Relaxed structures from a DFT study of the gas-phase reaction Al(CH3CH(CH3)O)(CH3)2 + Si(OH)2(OSiH3)2 → Al(OSi(OH)(OSiH3)2)(CH3CH(CH3)O)(CH3) + CH4; second reactant: a molecular model of a geminal silanol, surface modeled: silica

They can include metastable forms and fragments. Learned potentials proposed many of the starting structures.

A free molecule (1 Al, 4 C, 17 H, 5 O and 3 Si atoms, singlet), relaxed in ωB97X-D3(BJ):
30
pbc="F F F"
Al -0.028 -1.183 0.935
C -0.209 -2.947 1.711
H 0.682 -3.218 2.301
H -0.341 -3.724 0.941
H -1.074 -2.999 2.394
C 0.755 2.109 3.018
H -0.045 2.111 3.776
H 1.112 3.143 2.879
H 1.587 1.5 3.402
C 0.232 1.524 1.71
H 1.058 1.538 0.971
C -0.924 2.349 1.146
H -1.278 1.928 0.19
H -1.769 2.348 1.854
H -0.622 3.392 0.964
O -0.183 0.192 1.932
O 1.001 -0.954 -0.514
Si -0.125 -0.672 -1.61
O -1.424 -0.971 -0.537
H -2.212 -0.42 -0.516
O -0.181 -1.707 -2.844
Si 0.317 -3.275 -3.011
H -0.421 -3.854 -4.158
H 1.775 -3.313 -3.275
H 0.008 -4.035 -1.774
O -0.294 0.823 -2.182
Si 0.486 2.26 -2.378
H 1.508 2.436 -1.319
H -0.526 3.338 -2.295
H 1.136 2.281 -3.711
